DFT results

Calculations on NiPt [R$\bar{3}$m] with DFT-PBE yield a volume of 13.6 Å³/atom.